tetragonal indium monotelluride (InTe) (I4/mcm), point defect P_Te, doped at 1 in 16, biaxially strained by +1% in the (001) plane by PET-OMAD-S (machine-learned potential) -> substitution energy E_sub 1.1 eV
orthorhombic TiMo3N2(0 1 0) slab (Imm2), 8.4 Å thin film by PW91 -> electronic DOS in a window of about ±0.2 eV centered on the Fermi energy 0.602 states/eV per atom
orthorhombic Ti2CSi(1 0 0) slab (Imm2), 8.8 Å thin film by GGA-PBEsol -> electronic DOS in a window of about ±0.2 eV centered on the Fermi energy 0.905 states/eV per atom
rhombohedral Bi2Se3 (R-3m), sheet, 2 layers by LDA -> IP 5.7 eV
rhombohedral Na4O12IBr3 (R3) by GGA-PBEsol -> harmonic average of the effective mass of holes over crystal directions 4.221 mₑ, alloy formation enthalpy from the P213 parent compounds NaO3Br and NaO3I 4.154 meV atom⁻¹
orthorhombic TaNbW2Se8 (Pmm2), point defect Nb_W^{0} (site 2 of 2), 24-atom simulation cell by LDA (remark: doubtful) -> electronic DOS in a window of about ±0.4 eV centered on the Fermi energy 0.521 states/eV per atom
trigonal CdBe3S3Se (P3m1) by PW91 -> computed widest DOS gap near the Fermi level E_F 2.110 eV, computed HOMO-LUMO energy gap ΔE_HL 2.110 eV
CuAlSi2N4 (I-4) by PBE0 -> computed widest DOS gap near the Fermi level E_F 4.336 eV, computed HOMO-LUMO energy gap ΔE_HL 4.336 eV